DFT results

Formula  Symmetry  System  Method  Result
Bi2MgSe4  R-3m  at 300 K  r2SCAN+rVV10  size of cubic forces relative to harmonic forces in per cent for classical thermal motion 21; percent of heat-carrying phonon scattering due to four-phonon processes 7; coherence contribution to lattice thermal conductivity in percent 9
SrAl₄O₇  #15  -  DFT (r2SCAN)  largest phonon frequency in the Brillouin zone 1016 1/cm; maximum longitudinal phonon frequency at the Gamma point 1016 1/cm; average phonon frequency 458 1/cm; ΘD from the first moment of the phonon DOS 879 K; width of the widest forbidden frequency range between phonon bands 0 1/cm; zero-point energy 85.2 meV atom⁻¹